DFT (r2SCAN) gives the heterophase boundary joining fcc Ir(111) to B20-structured CoSi(001) (listed from the bottom up, matched at 15:5 surface cells, strained by up to 1%, each crystal's close-packed rows turned from the last one's by 3°) (remark: this method missed its lab check; an idealized interface) a W_adh, CoSi on Ir of 3.50 J m⁻².
DFT (r2SCAN) predicts that the junction of (001)-oriented rock-salt TiN with (111)-oriented face-centered cubic iridium (listed from the bottom up, matched at 11:16 surface cells, strained by up to 1.8%, each crystal's close-packed rows turned from the last one's by 4°) (remark: this method missed its lab check; an idealized interface; a lower structure may exist) has an interfacial work of adhesion between the TiN underlayer and the Ir overlayer of 2.17 J m⁻².
DFT-PBEsol predicts that the coincidence interface of Mo(110) with TiN(001) (matched at 12:10 surface cells, rotated by 26.2°, TiN strained by -1.9% and -4.1%) (remark: the same calculation in r2SCAN missed its lab check; an idealized interface; the partner is strained, as a thick film wouldn't be) has a work of adhesion of 2.42 J m⁻² and a work of separation for cleavage at the interface, each surface retaining its interfacial atoms of 3.19 J m⁻².
DFT-PBEsol gives the C54 TiSi2(001) / 3 atomic planes of Ta-terminated rock-salt TaN(111) / bcc Mo(110) junction (listed from the bottom up, matched at 6:14:16 surface cells, strained by up to 2.5%, each crystal's close-packed rows turned from the last one's by 18° then 0°, with a the shortest axis and c the longest) (remark: the same calculation in r2SCAN missed its lab check; an idealized interface) a work of adhesion (between the lower TiSi2 and the TaN) of 4.57 J/m² and a Wad between the TaN and the upper Mo of 6.00 J m⁻².
DFT-PBEsol gives the bcc Ta(110) / CsCl-type NiAl(110) junction (listed from the bottom up, matched at 6:4 surface cells, each crystal's close-packed rows turned from the last one's by 16°) (remark: the same calculation in r2SCAN missed its lab check; an idealized interface) a W_adh, NiAl on Ta of 3.91 J m⁻².
RPBE gives the hcp Ru(0001) / Pnma Ru2Si(010) junction (listed from the bottom up, matched at 12:2 surface cells, strained by up to 2.6%, each crystal's close-packed rows turned from the last one's by 5°) (remark: the same calculation in r2SCAN missed its lab check; an idealized interface) a W_adh, Ru2Si on Ru of 3.78 J m⁻².
DFT (r2SCAN) predicts that the coincidence interface of NiAl(110) with Al-terminated α-Al2O3(0001) (matched at 8:5 surface cells, rotated by 0°, Al2O3 strained by -1.8% and -3.7%) (remark: this method missed its lab check; an idealized interface; the partner is strained, as a thick film wouldn't be; a lower structure may exist; the conductor's atoms have changed the termination) has a work of adhesion of 1.97 J m⁻².
DFT (r2SCAN) predicts that the bcc Mo(001) / fcc Ir(001) junction (listed from the bottom up, matched at 10:13 surface cells, strained by up to 0.8%, each crystal's close-packed rows turned from the last one's by 15°) (remark: this method missed its lab check; an idealized interface; it has moments that may be an artifact) has a W_adh, Ir on Mo of 5.17 J m⁻².
DFT-PBEsol predicts that the (001)_fcc/(10-10)_hcp interphase boundary between Cu and Ru (listed from the bottom up, matched at 11:6 surface cells, strained by up to 1.8%, each crystal's close-packed rows turned from the last one's by 18°) (remark: the same calculation in r2SCAN missed its lab check; an idealized interface) has a W_adh, Ru on Cu of 3.66 J m⁻².
r²SCAN+rVV10 gives the coincidence interface of NiAl(110) with O-terminated α-quartz SiO2(0001) (matched at 15:8 surface cells, rotated by 30°, SiO2 strained by 2.9% and 0.8%) (remark: the same calculation in r2SCAN missed its lab check; an idealized interface; a lower structure may exist; the partner has distorted; the bare oxygen-rich face may have a lower form) a work of adhesion of 5.32 J m⁻² and a work of separation for cleavage at the interface, each surface retaining its interfacial atoms of 6.00 J m⁻².
RPBE gives the L10 TiAl(101) / 4 atomic planes of hcp Ru(0001) / L10 TiAl(101) junction (listed from the bottom up, matched at 2:4:2 surface cells, strained by up to 2.7%, close-packed rows parallel, the two leads aligned) (remark: the same calculation in r2SCAN missed its lab check; an idealized interface) a work of adhesion of the interface between Ru and the upper TiAl of 4.33 J m⁻².